Computed values

With r²SCAN, we obtain for Hf3MnFe8 (R3m, No. 160) a Hf 5d contribution to N(E_F) in states per eV per Hf atom of 0.28, a Mn 3d contribution to N(E_F) in states per eV per Mn atom of 0.15 and a Fe 3d contribution to N(E_F) in states per eV per Fe atom of 0.29.
Calculations on TiSnSe3 (P21/m) with r²SCAN+rVV10 yield a Ti 3d contribution to N(E_F) in states per eV per Ti atom of 0.84, a Sn 5s contribution to N(E_F) in states per eV per Sn atom of 0.034, a Sn 5p contribution to N(E_F) in states per eV per Sn atom of 0.033 and a Se 4p contribution to N(E_F) in states per eV per Se atom of 0.064.
Calculations on Cu7Ag (Fm-3m, No. 225) with r²SCAN yield a Cu 3d contribution to N(E_F) in states per eV per Cu atom of 0.091 and an Ag 4d contribution to N(E_F) in states per eV per Ag atom of 0.062.
With r²SCAN, we obtain for Na4MnPu3S8 (R-3m) a Mn 3d contribution to N(E_F) in states per eV per Mn atom of 0.005, a Pu 6d contribution to N(E_F) in states per eV per Pu atom of 0.032, a Pu 5f contribution to N(E_F) in states per eV per Pu atom of 2.53 and a S 3p contribution to N(E_F) in states per eV per S atom of 0.027.
With r²SCAN+rVV10, we obtain for Sr6Bi3O (Cmc21, No. 36) a Sr 4d contribution to N(E_F) in states per eV per Sr atom of 0.43, a Bi 6s contribution to N(E_F) in states per eV per Bi atom of 0.028, a Bi 6p contribution to N(E_F) in states per eV per Bi atom of 0.092 and an O 2p contribution to N(E_F) in states per eV per O atom of 0.033.
With r²SCAN, we obtain for Ba4Pd3Cu (Pmm2, No. 25) a Ba 5d contribution to N(E_F) in states per eV per Ba atom of 0.50, a Pd 4d contribution to N(E_F) in states per eV per Pd atom of 0.079 and a Cu 3d contribution to N(E_F) in states per eV per Cu atom of 0.040.
Calculations on Hf2TiAgC (P4/mmm, No. 123) with r²SCAN yield a Hf 5d contribution to N(E_F) in states per eV per Hf atom of 0.48, a Ti 3d contribution to N(E_F) in states per eV per Ti atom of 0.76, an Ag 4d contribution to N(E_F) in states per eV per Ag atom of 0.12 and a C 2p contribution to N(E_F) in states per eV per C atom of 0.060.
Calculations on Na4Np3VS8 (R-3m, No. 166) with r²SCAN yield a Np 6d contribution to N(E_F) in states per eV per Np atom of 0.076, a Np 5f contribution to N(E_F) in states per eV per Np atom of 0.69, a V 3d contribution to N(E_F) in states per eV per V atom of 0.018 and a S 3p contribution to N(E_F) in states per eV per S atom of 0.049.